| Compound | Space group | System | Theory | Remark | Result |
|---|---|---|---|---|---|
| cubic diamond (C) | - | substitutional Be impurity paired with a single vacancy (BeC–VC), charge -2, spin 1, about C3v symmetry, nucleus: C with 4 C at 1.52 to 1.56 Å, 1.52 Å from the atom with the most spin, mean of 3 alike | r²SCAN on HSE06 geometries | - | N↑ − N↓ in the atom's Voronoi cell -0.008 electrons |
| HfZrO4 | Pc | F at the O position paired with Ti at the Hf position (FO–TiHf), polar orthorhombic phase, Hf and Zr in alternate (001) planes, charge 0, spin 1/2, on the O site with 2 Hf and 1 Zr at a mean 2.11 Å, about C1 symmetry, nucleus: Zr with 7 O at 2.04 to 2.25 Å, 3.35 Å from the atom with the most spin | PBEsol on HSE06 geometries | - | N↑ − N↓ in the atom's Voronoi cell 0.013 electrons |
| monoclinic HfO2 | - | Ag at the Hf position (AgHf), charge +2, spin 1/2, about C1 symmetry, nucleus: Ag with 6 O at 1.95 to 2.10 Å, part of the defect, 2.84 Å from the atom with the most spin | r²SCAN on HSE06 geometries | - | N↑ − N↓ in the atom's Voronoi cell -0.003 electrons |
| diamond cubic Si | Fd-3m | substitutional Pt impurity paired with a substitutional Sb impurity (PtSi–SbSi), charge 0, spin 1/2, about Cs symmetry, nucleus: Si with 4 Si at 2.35 to 2.37 Å, 3.85 Å from the atom with the most spin, mean of 2 alike | DD-PBE0 on HSE06 geometries | - | N↑ − N↓ in the atom's Voronoi cell 0.043 electrons |
| monoclinic ZrO2 | - | Ti at the Zr position paired with an O monovacancy (TiZr–VO), charge -1, spin 1/2, on the O site with 3 Zr at a mean 2.09 Å, about C1 symmetry, nucleus: Ti with 6 O at 2.04 to 2.40 Å, part of the defect and with the most spin | hybrid DFT (HSE06) | - | N↑ − N↓ in the atom's Voronoi cell 1.089 electrons; integrated s spin density inside the atomic PAW sphere 0.012 electrons; site-projected net spin of p character (PAW sphere) 0.011 electrons; d-orbital spin population in the atom's PAW sphere 0.978 electrons |
| zinc-blende SiC | - | Si-on-C antisite (SiC), 3C polytype, charge +1, spin 1/2, about Cs symmetry, nucleus: Si with 3 C at 1.85 Å and 1 Si at 2.24 Å, 2.24 Å from the atom with the most spin | r²SCAN on HSE06 geometries | - | N↑ − N↓ in the atom's Voronoi cell 0.117 electrons |
| tetragonal HfSiO4 | I41/amd | Si-on-Hf antisite paired with an O monovacancy (SiHf–VO), charge +1, spin 1/2, about Cs symmetry, nucleus: Hf with 8 O at 2.10 to 2.28 Å, 3.65 Å from the atom with the most spin | r²SCAN on HSE06 geometries | this charge is never the stable one | N↑ − N↓ in the atom's Voronoi cell 0.012 electrons |
| α-quartz SiO2 | P3221 | Hf at the Si position paired with P at the Si position (HfSi–PSi), charge 0, spin 1/2, about C1 symmetry, nucleus: Si with 4 O at 1.60 to 1.63 Å, 3.14 Å from the atom with the most spin | r²SCAN on HSE06 geometries | this charge is never the stable one | N↑ − N↓ in the atom's Voronoi cell 0.009 electrons |
| zinc-blende SiGe | F-43m | Co on Si's site, an ordered alloy, charge 0, spin 1/2, about C3v symmetry, nucleus: Si with 4 Ge at 2.40 to 2.41 Å, 3.89 Å from the atom with the most spin, mean of 6 alike | DD-PBE0 on HSE06 geometries | may be spin-contaminated | N↑ − N↓ in the atom's Voronoi cell -0.015 electrons |
| cubic Y2O3 | Ia-3 | Ca at the Y position paired with Hf at the Y position (CaY–HfY), charge +1, spin 1/2, on the Y site with 6 O at a mean 2.28 Å and the Y site with 6 O at a mean 2.28 Å, about C1 symmetry, nucleus: Hf with 6 O at 2.06 to 2.21 Å, part of the defect, 5.6 Å from the atom with the most spin | r²SCAN on HSE06 geometries | - | N↑ − N↓ in the atom's Voronoi cell 0.000 electrons |
| hexagonal La2O3 | - | Hf at the La position paired with Zr at the La position (HfLa–ZrLa), charge +1, spin 1/2, about Cs symmetry, nucleus: Hf with 6 O at 2.12 to 2.14 Å, part of the defect, 4.0 Å from the atom with the most spin | r²SCAN on HSE06 geometries | this charge is never the stable one | N↑ − N↓ in the atom's Voronoi cell 0.005 electrons |
| h-BN | P63/mmc | Si on B's site next to a vacancy of N, at the measured lattice, charge -1, spin 1/2, about C2 symmetry, nucleus: Si with 2 N at 1.85 to 1.86 Å and 2 B at 1.96 to 1.97 Å, part of the defect and with the most spin | DD-PBE0 on HSE06 geometries | - | N↑ − N↓ in the atom's Voronoi cell 0.379 electrons |